First-principles data

Within r2SCAN ΔSCF, an In atom (neighbours O at 2.07, 2.15, 2.15, 2.27, 2.29 and 2.31 Å; nearest metal Zn at 3.17 Å) in a-In–Ga–Zn–O with cation ratio In:Ga:Zn = 2:2:1 (defect-free, melt-quenched sample 5) (remark: not checked against measurements; a learned potential made the glass) is found to have an In 3d chemical shift in binding energy, referenced to the average of all In sites in the defect-free film of -0.24 eV.
An In atom (neighbours O at 2.13, 2.17, 2.17, 2.21 and 2.35 Å; nearest metal Zn at 3.06 Å; 2.86 Å from the defect) at interstitial H (charge +1; as a hydroxyl; nearest metals In at 2.6 Å, In at 2.6 Å, In at 2.7 Å, Ga at 2.8 Å and Ga at 2.8 Å) in amorphous InGaZnO4 of low density (5.53 g/cm³) was studied in r2SCAN ΔSCF (remark: not checked against measurements; a learned potential made the glass; includes a lasting rearrangement of the glass; without the cell's charged background, about 0.2 eV higher per unit of positive charge), where its In 3d chemical shift in binding energy, referenced to the average of all In sites in the defect-free film equals 0.68 eV.
An In atom (neighbours O at 2.08, 2.17, 2.24, 2.30 and 2.62 Å; H at 1.81 Å; nearest metal In at 3.21 Å; 1.81 Å from the defect) at an O vacancy holding one H (charge +1; as H on metal; the missing O was bonded to 4 In; nearest metals In at 2.0 Å, In at 2.5 Å, In at 2.6 Å, In at 3.0 Å and In at 3.7 Å) in amorphous In2O3 (a-In2O3) was studied in HSE06 ΔSCF on r2SCAN geometries (remark: not checked against measurements; a learned potential made the glass; without the cell's charged background, about 0.2 eV higher per unit of positive charge), where its In 3d chemical shift in binding energy, referenced to the average of all In sites in the defect-free film equals 0.41 eV.
An In atom (neighbours O at 2.04, 2.15, 2.16 and 2.29 Å; H at 1.85 Å; nearest metal In at 3.22 Å; 1.85 Å from the defect) at an O vacancy holding one H (charge +1; as H on metal; the missing O was bonded to 2 In, 1 Ga and 1 Zn; nearest metals In at 2.0 Å, In at 2.2 Å, Ga at 2.3 Å, Zn at 2.9 Å and Ga at 3.3 Å) in amorphous In-Ga-Zn oxide (In:Ga:Zn = 3:1:2) was studied in HSE06 ΔSCF on r2SCAN geometries (remark: not checked against measurements; a learned potential made the glass; without the cell's charged background, about 0.2 eV higher per unit of positive charge), where its In 3d chemical shift in binding energy, referenced to the average of all In sites in the defect-free film equals 0.04 eV.
Within HSE06 ΔSCF on r2SCAN geometries, an In atom (with a share of the trapped electrons; neighbours O at 2.24, 2.30, 2.51 and 2.54 Å; nearest metal Ga at 3.23 Å; 3.88 Å from the defect) at interstitial H (charge -1; as a hydroxyl; nearest metals Ga at 2.4 Å, In at 2.6 Å, In at 2.7 Å, Ga at 2.8 Å and Ga at 2.9 Å) in amorphous In-Ga oxide (In:Ga = 1:1) (remark: not checked against measurements; a learned potential made the glass; the structure isn't a minimum in HSE06; metals trap two of the electrons, and in HSE06 such forms are almost never as stable as charge +1; includes a lasting rearrangement of the glass; without the cell's charged background, about 0.2 eV higher per unit of positive charge) is found to have an In 3d chemical shift in binding energy, referenced to the average of all In sites in the defect-free film of -0.30 eV.
An In atom (neighbours O at 2.15, 2.17, 2.17, 2.19, 2.19 and 2.23 Å; nearest metal In at 3.19 Å; 2.63 Å from the defect) at interstitial H (charge +1; as a hydroxyl; nearest metals In at 2.6 Å, In at 2.6 Å, Ga at 2.8 Å, In at 2.8 Å and In at 3.2 Å) in a-In-Ga-O (cation ratio In:Ga = 3:1) was studied in r2SCAN ΔSCF (remark: not checked against measurements; a learned potential made the glass; includes a lasting rearrangement of the glass; without the cell's charged background, about 0.2 eV higher per unit of positive charge), where its In 3d chemical shift in binding energy, referenced to the average of all In sites in the defect-free film equals -0.12 eV.
Within LAK ΔSCF on r2SCAN geometries, an In atom (neighbours O at 2.07, 2.07, 2.13, 2.16 and 2.42 Å; nearest metal In at 3.31 Å; 2.84 Å from the defect) at interstitial H (charge +1; as a hydroxyl; nearest metals In at 2.7 Å, In at 2.7 Å, In at 2.8 Å, In at 3.0 Å and In at 3.1 Å) in a-In–Ga–Zn–O with cation ratio In:Ga:Zn = 4:1:1 (remark: not checked against measurements; a learned potential made the glass; the structure isn't a minimum in HSE06; includes a lasting rearrangement of the glass; without the cell's charged background, about 0.2 eV higher per unit of positive charge) is found to have an In 3d chemical shift in binding energy, referenced to the average of all In sites in the defect-free film of 0.32 eV.
An In atom (bonded to 5 O at 2.08 to 2.25 Å; 2.5 Å from the defect's centre; 0.7 Å into the bixbyite In2O3 from the interface) at an O vacancy with added 2 F (charge 0; 0.8 Å into the amorphous Al2O3 from the interface) in a stack of amorphous Al2O3 layer on a bixbyite-structured In2O3(001) substrate was studied in PBEsol ΔSCF on HSE06 geometries (remark: atoms' shifts narrowly missed their lab check; one small model of the interface; includes a wider rearrangement of the stack), where its core-level In 3d binding-energy shift (relative to the mean line inside the bixbyite In2O3 without the defect) equals 0.46 eV, its initial-state part of the In 3d shift (relative to the mean line inside the bixbyite In2O3 without the defect) equals 0.35 eV and its final-state (screening) part of the In 3d shift (relative to the mean line inside the bixbyite In2O3 without the defect) equals 0.11 eV.